According to r2SCAN+rVV10, a gain peak (mostly the umbrella of CH3 bonded to Ga) in the infrared difference spectrum (after less before, reacting groups only, field normal to the surface, 20 cm-1 line width) of the step GaMe3 → GaMe2* + Me* on bare Ir(111) (1.0 nm² cell) (remark: not checked against measurements; the product may have lower forms) has an infrared intensity per cell of a single line as high as the gain peak of 6.1 km/mol.
At the B2GP-PLYP-D3(BJ)//ωB97X-D3(BJ) level, the gas-phase ion-pair formation e⁻ + TePh2 → TePh⁻ + Ph⁺ + e⁻ (remark: not checked against measurements) shows a 0 K thermochemical threshold energy of 8.89 eV.
According to PBE0-D3(BJ)/SMD//B3LYP-D4, the aqueous cleavage of the Sn-N bond of SnF3-NHSn(OH)3 (a cluster model of the oxidised surface of a nitride of Sn) by H3PO4 (3 further explicit waters, etchant at 1 mol/L, a path on which the metal first binds the new group) (remark: this method missed its lab check; the change with temperature is unreliable; the metal has fewer neighbors than in many solids, so may react far more easily than its film; the metal may hold too few waters; ωB97M-V's barriers on metals are below measured ones; forms with a further bridge, which can be much lower, were left out) has a log10 of the reaction rate per bond in 1/s from the Eyring equation at 80 °C with 1 M etchant of -2.0 and a log10 of the reaction rate per bond in 1/s from the Eyring equation at 160 °C with 1 M etchant of 0.7.
At the PBE0-D3(BJ)/SMD//B3LYP-D4 level, the aqueous cleavage of the Si-Si bond of SiF3-SiH2BH3⁻ (a cluster model of boron-doped silicon) by F⁻ (3 further explicit waters, etchant at 1 mol/L, associative path) (remark: this method missed its lab check; continuum solvation is poor at so high a charge) shows a G_rel of the reactant complex (RC) at 25 °C, with the infinitely separated reactants set to zero of 39.7 kJ mol⁻¹, a Gibbs free energy change for forming the intermediate adduct from the separated reactants at 25 °C of 19.3 kJ mol⁻¹, a Gibbs energy of the second transition state relative to the separated reactants (Si-O forms, Si-Si breaks and H transfer, 25 °C) of 130.3 kJ/mol and a Gibbs free energy of the product complex relative to the separated reactants at 25 °C of -87.2 kJ mol⁻¹.
At the r2SCAN ΔSCF level, a Ga atom (with a share of the trapped electrons; neighbours O at 1.92 and 2.04 Å; nearest metal Zn at 2.68 Å; 2.22 Å from the defect) at an O vacancy holding one H (charge -1; as H on metal; the missing O was bonded to 1 In, 2 Ga and 1 Zn; nearest metals Zn at 2.1 Å, In at 2.2 Å, Ga at 2.2 Å, Ga at 2.8 Å and Zn at 3.1 Å) in amorphous mixed oxide of indium, gallium and zinc in the atomic proportions 1:4:1 (remark: not checked against measurements; a learned potential made the glass; it may ionize in a larger cell; metals trap two of the electrons, and in HSE06 such forms are almost never as stable as charge +1; without the cell's charged background, about 0.2 eV higher per unit of positive charge) shows a Ga 2p binding energy relative to the average for gallium in the defect-free film of -0.98 eV.
According to harmonic transition-state theory on optB88-vdW//rev-vdW-DF2, the reaction HCOOH* → HCO* + OH* on Mo(321) precovered with 5.4 I per nm² (1.11 nm² cell) (remark: the same calculation in rev-vdW-DF2 missed its lab check on clean surfaces' barriers; the layer rearranges into a higher form than its reference, and a lower one may exist) has a log10 of the rate constant of the forward reaction in s⁻¹ at 200 °C of 9.5, a log10 of the rate constant of the forward reaction in s⁻¹ at 300 °C of 10.1, a log10 of the rate constant of the forward reaction in s⁻¹ at 400 °C of 10.6 and a log10 of the reverse rate constant in s⁻¹ at 300 °C, per site at unit coverages of -3.6.
At the RPBE//rev-vdW-DF2 level, O2(ads) on Ru(10-15) precovered with cyclopentadienyl (Cp) groups at 1.8 per nm² (1.69 nm² surface supercell) (remark: the same calculation in rev-vdW-DF2 missed its lab check on clean surfaces; the program warned about an electronic state; an adsorbed state may be short-lived; only a state on top of the layer, and a chemisorbed one may have been missed; it may split as it lands) shows a surface binding energy of the adsorbate, Eb (negative if bound) of -0.02 eV.
At the rev-vdW-DF2 level, CH3NH(a) → CH3N(a) + H(a) on the Pt(111) facet shows a breaking N-H bond distance at the TS of 1.46 angstrom, a ν_imag of the transition state (magnitude, slab frozen) of 1100 cm⁻¹, a transition-state net Bader charge of the adsorbate of -0.18 e and a ZPVE correction to the forward barrier height of -0.18 eV.
At the r²SCAN level, an O vacancy near the interface of HfO2/SiO2 on Si(001) (model 2) (2.8 Å into the amorphous SiO2 from interface 3, the second interface of SiO2 with HfO2, at a site bonded to 2 Si, Fermi level at the VBM of Si, against O2 molecules) (remark: one site in one model; the carrier is trapped on other atoms nearby; its rebonding leaves an atom further out short of a bond; the defect moves or rebonds away from this site; not converged with the cell's size; not checked against measurements) shows a formation energy (q = +1) of 7.91 eV.
According to PBEsol (partly with r2SCAN force constants) + T-matrix and Boltzmann transport, C at an interstitial site in alpha-Al2O3 (net charge -2 per defect, number density 1 x 10^20/cm^3, scattering by free charge carriers excluded) (remark: the same calculation in r2SCAN missed its lab check on dopants that give free carriers; the defect's scattering is probably a little low) has a mode-averaged phonon-defect scattering rate at ν = 2 THz of 3.3 ns⁻¹, a mode-averaged phonon-defect scattering rate at ν = 3 THz of 39 ns⁻¹, a mode-averaged phonon-defect scattering rate at ν = 4 THz of 140 ns⁻¹, a mode-averaged phonon-defect scattering rate at ν = 6 THz of 200 ns⁻¹, a mode-averaged phonon-defect scattering rate at ν = 8 THz of 190 ns⁻¹ and a mode-averaged phonon-defect scattering rate at ν = 12 THz of 220 ns⁻¹.
At the r²SCAN level, Bi at an W site in a-W2C (arithmetic mean over sites) (remark: not checked against measurements; a learned potential made the glass; some hops don't start from their lowest state; some hops differ from the host atom's; only 2 sites gave a value; sites were chosen for an easy hop of the host's atom) shows an impurity–vacancy binding energy with a neighboring V_W (positive values mean attraction) of 0.39 eV and a vacancy-hop activation energy relative to W self-diffusion (migration barrier difference minus binding energy) of -1.16 eV.
At the r²SCAN level, a complex of an O vacancy defect and Hf-site La in m-HfO2 (most favourable atomic arrangement for each defect charge) (remark: not checked against measurements) shows a donor level (+/0) above Ev of 3.16 eV, a ∂(ε(+1/0) − E_VBM)/∂P of 2 meV/GPa and a linear pressure coefficient of E_CBM − ε(+1/0) of 3 meV/GPa.
At the DD-r2SCAN level, a complex of Si-site vanadium and C-site Cl in 4H-SiC (on the quasi-cubic site of C and the quasi-cubic site of Si, net spin 1 μB at charge +3 and 2 μB at charge +2) (remark: such values missed their lab check) shows a vertical luminescence energy for conduction-band electron capture, initial defect charge +3 of 2.31 eV, a vertical optical ionization energy, electron to the conduction band, initial charge state +2 of 3.29 eV, a photon energy of vertical emission on hole capture at charge +2, if radiative of 0.21 eV and a vertical optical transition energy for hole ionization at q = +3 of 1.20 eV.
According to r2SCAN ΔSCF on HSE06 geometries, a Ga atom (bonded to 3 O at 1.88 to 2.08 Å and 1 Ga at 2.61 Å; 1.5 Å from the defect's centre; 0.7 Å into the β-Ga2O3 from the interface) at an O vacancy (charge 0; 0.8 Å into the β-Ga2O3 from the interface) in a stack of amorphous Al2O3 on β-Ga2O3(-201) (remark: atoms' shifts narrowly missed their lab check; one small model of the interface; the glass has partly ordered) has a Ga 2p binding energy shift with respect to the same atom without the defect of -0.86 eV.
According to rev-vdW-DF2, an ordered monolayer of the amine C4H11N (R-NH2 → RNH2*, R = butyl) on clean RuO2(110) surface (molecules packed at 5.1 per nm², 2 to a cell) (remark: r2SCAN+rVV10's magnetism here may be an artefact; without spin, though the layer may be magnetic) has a number of gauche defects in the tails of 0 per cell, an average number of molecule–surface bonds of 1 per molecule and an average adsorbate–substrate bond length d(N–Ru) of 2.21 angstrom.
At the r2SCAN ΔSCF on r2SCAN+rVV10 geometries level, a C atom (bonded to 3 H and C) of intact adsorbed BuPO3H2 on hydroxyl-covered anatase TiO2(001) with a terminal OH density of 4.7 × 10¹⁴ cm⁻² (adsorbed at a surface density of 0.78 × 10¹⁴ per cm²) (remark: its lab check passed, but had no case like this; the real surface's full reconstruction is left out) shows a C 1s core ionization energy (relative to the vacuum level of the surface with no adsorbate, calibrated using one experimental peak) of 290.30 eV.